Computed values

single Si vacancy in the near-interface region of Si₃N₄ on (001)-oriented Si, distance to interface 2: 3.8 Å, within Si, site coordination: 4 Si, Fermi level: Si VBM, reference phase: Si / DFT-HSE06 (remark: one site in one model; a nearby site is lower; a lower state of another sort isn't counted; includes a wider rearrangement of the stack; not converged with the cell's size; not checked against measurements) / formation energy (charge +2) 3.60 eV
aqueous [YF₅(H₂O)]²⁻ ion, geometry: octahedral, multiplicity: 1 / B3LYP-D4/C-PCM with no outer waters / highest harmonic wavenumber 3838 cm-1
wurtzite Al₀.₆₇Sc₀.₃₃N in which Zn replaces 2.08% of the cations and O replaces 2.08% of the anions, zero stress, one Al₃₁Sc₁₆ZnN₄₇O special quasirandom structure (SQS) / DFT-PBEsol (remark: not checked against measurements) / lattice constant a 3.274 Å / lattice constant c 4.955 Å
amorphous SiO2 with 4.1 OH per nm², MoF6 adsorbed on a full inhibitor layer of acetic acid (bound by AcOH + OH* → C2H3O2* + H2O; 3.4 per nm²), less one molecule per cell,, 1.45 nm² cell / r2SCAN+rVV10 (remark: not checked against measurements; one patch of a glass that a learned potential made; the slab has a lower form) / molecular adsorption energy (negative if bound) -0.42 eV
clean (110) surface of molybdenum, reaction Hf(MeCp)2Me(OMe) → Hf(MeCp)2(OMe)* + Me* (Hf(MeCp)2Me(OMe) = methoxo(methyl)bis(methylcyclopentadienyl)hafnium), lateral cell area: 1.12 nm² / r2SCAN+rVV10 / Bader charge of the reacting Hf atom at the transition state 2.07 e / Bader charge of the reacting C atom at the transition state -0.64 e
a-In–Ga–Zn–O with cation ratio In:Ga:Zn = 1:3:2, 96 O atoms, no defects, quench #3 / HSE06 on r2SCAN geometries (remark: such values missed their lab check; a learned potential made the glass) / mean size of the quadrupole coupling C_Q of ¹⁷O (over all) 4.05 MHz / mean size of the quadrupole coupling C_Q of ¹⁷O (over the 58 bonded to 3 metals) 4.92 MHz / mean size of the quadrupole coupling C_Q of ¹⁷O (over the 36 bonded to 4 metals) 2.70 MHz
monoclinic HfO2 (P21/c), Nb on Hf's site, net spin 0 μB at charge +1 and 1 μB at charge 0 / DFT-HSE06 (remark: the host also self-traps holes; such values missed their lab check) / emission width at 0 K (hole capture at charge 0) 0.56 eV
Nb (Im3̄m), substitutional Ar (Ar_Nb) in the off-centre configuration / DFT-r2SCAN / relaxation volume (216-site supercell) 5.1 Å³ / distance from the defect atom to the nearest Nb atom 2.66 Å / displacement of the Ar defect atom from the center of its site 0.66 Å / Bader charge of the Ar defect atom -0.35 e
4H-SiC, Ti in an interstitial position, M_tot = 2 μ_B at q = +2, M_tot = 3 μ_B at q = +1 / DFT-HSE06 (remark: such values missed their lab check) / emission width at 0 K (electron capture at charge +2) 0.36 eV / emission width at 0 K (hole capture at charge +1) 0.39 eV
[Al(OH)₄]⁻ in aqueous solution, tetrahedral shape, 2S + 1 = 1 / ωB97M-V/SMD//B3LYP-D4 with 12 explicit outer waters / mean total intrinsic atomic orbital charge on the outer waters -0.27 e
indium and tantalum co-doped tetragonal-phase ZrO₂ (P42/nmc), at 6.25% and 6.25% of cation sites, respectively, zero stress, one Zr₂₈In₂Ta₂O₆₄ special quasirandom structure (SQS) / DFT-HSE06 (remark: not checked against measurements) / shortest edge of the pseudocubic cell 5.074 Å / middle edge of the pseudocubic cell 5.076 Å / longest edge of the pseudocubic cell 5.226 Å
2H-WS₂ (P6₃/mmc), Na substitutional on W / DFT-HSE06 (remark: this charge state isn't settled) / distance from the Na atom to its nearest neighbour, S (charge -4) 2.53 Å / displacement of the Na atom from the lattice site (charge -4) 0.01 Å
fluorine-terminated silicon (110) with one Si-F bond per top-layer atom, etch step (*Si)(*SiF)SiF2 + H(g) → (*Si)SiHF2 + *SiF• (H• breaking the Si-Si chain bond; once the site has reacted with 1 F2), periodic slab with a lateral area of 1.25 nm² / r2SCAN+rVV10 / zero-point correction to the reaction energy (from the separated reactants to the product) 0.22 eV
a-In–Ga–Zn–O with cation ratio In:Ga:Zn = 3:2:1, O atom (bonded to 2 In and 1 Ga; 2.94 Å from the defect) at an O vacancy (charge +2; the missing O was bonded to 2 In, 1 Ga and 1 Zn; nearest metals Zn at 2.5 Å, In at 2.8 Å, Ga at 2.8 Å, In at 3.3 Å and In at 3.5 Å) / HSE06 on r2SCAN geometries (remark: such values missed their lab check; a learned potential made the glass; includes a lasting rearrangement of the glass) / quadrupole coupling C_Q of ¹⁷O 6.08 MHz
polar orthorhombic (Pca21) ZrO₂ with Tm on 12.5% of the cation sites and compensating vacancies on 3.12% of the O sites, fully relaxed (zero stress), one Zr₂₈Tm₄O₆₂ SQS realization, single ferroelectric domain, Voigt axes 1 ∥ long lattice vector and 3 ∥ P counted from fluorite / r2SCAN+rVV10 (remark: not checked against measurements; functionals disagree widely) / piezoelectric constant e33 -0.48 C/m²
the reaction cyclo[CCHCHCHCHCH]* → CHCHCHCHCHC* on Si-terminated tetragonal MoSi2(112) / RPBE//rev-vdW-DF2 (remark: the surface itself rearranges; a much lower path may exist) / activation barrier from the adsorbed reactant 2.84 eV
reaction Ru(acac)2(CO)2* → Ru(acac)(CO)2* + acac* on Ru/Si-terminated CsCl-type RuSi(110), acac: acetylacetonate / RPBE//rev-vdW-DF2 (remark: DFT didn't follow the whole path) / energy of the transition state relative to the gas-phase reactant 2.72 eV
diamond-structure Ge (Fd-3m) in which B replaces 0.463% of the atoms (N_B = 2.0×10²⁰ cm⁻³), regularly spaced neutral dopants, constrained to the pristine r2SCAN cell, no SO coupling, CBM assigned to the L point / DFT-r2SCAN (remark: not checked against measurements) / energy of the conduction valley at Γ relative to the band edge (undoped host) -0.062 eV / change on doping in the energy of the conduction valley at Γ relative to the band edge -0.002 eV / energy of the conduction valley at 0.81 of the way from Γ to X relative to the band edge (undoped host) 0.346 eV / change on doping in the energy of the conduction valley at 0.81 of the way from Γ to X relative to the band edge 0.003 eV
RhAl (Pm3̄m), unsupported Ø 0.58 nm nanowire with [100] axial orientation, made, 6 atoms per unit cell, composition Al₃Rh₃, T = 300 K, transport along the wire axis / PBEsol + non-self-consistent spin-orbit coupling on rescaled r2SCAN geometries (remark: not checked against measurements) / ballistic conductance (Fermi level shifted by -0.2 eV) 3.82 G₀ / ballistic conductance (Fermi level shifted by -0.1 eV) 3.10 G₀ / ballistic conductance (Fermi level shifted by +0.1 eV) 3.73 G₀ / ballistic conductance (Fermi level shifted by +0.2 eV) 3.07 G₀
Al2O3 (R-3c), cleavage on the (0001) plane, corundum-type structure, cut between atomic planes 0.48 Å apart, with Al outermost on both sides / DFT-r2SCAN / density of broken bonds 30.6 per nm² / longitudinal elastic stiffness along the plane's normal 509 GPa
underdense amorphous InGaZnO₄ of density 5.24 g/cm³, O atom (bonded to 3 In and 1 Ga at 1.84 to 2.34 Å), no defects, quench #8 / DFT-r2SCAN (remark: such values missed their lab check; a learned potential made the glass) / quadrupole coupling C_Q of ¹⁷O -2.22 MHz / field-gradient asymmetry η 0.89
Ti at the Σ5 (310)[001] symmetric tilt grain boundary in fcc Cu, one solute atom per 0.81 nm² / DFT-r2SCAN (remark: not checked against measurements) / free-surface segregation energy from a substitutional site in bulk Cu (negative if bound) (solute at its most stable site on either fracture surface) -0.20 eV
gaseous AlH(OtBu), name: (tert-butoxo)hydridoaluminium / r2SCAN-D4//ωB97X-D3(BJ) (remark: not checked against measurements) / vertical ionization energy 7.48 eV / adiabatic ionization energy (the cation is rearranged) 6.67 eV / vertical electron affinity 0.59 eV / adiabatic electron affinity 0.97 eV / anion vertical detachment energy 1.34 eV
PtSi (Pnma), unsupported Ø 0.64 nm nanowire with [100] axial orientation, made, 12 atoms per unit cell, composition Pt₆Si₆, T = 300 K, transport along the wire axis / RPBE on rescaled r2SCAN geometries (remark: not checked against measurements; partly reconstructed from the ideal cut; gapped, so only thermal carriers conduct and the value is very unsure) / ballistic conductance 0.0136 G₀ / ballistic conductance per cross-sectional area 0.0032 ×10¹⁵ S/m² / ratio to the bulk's ballistic conductance per area 0.0074 / ratio to the bulk's conductivity (at the same constant relaxation time) 0.0017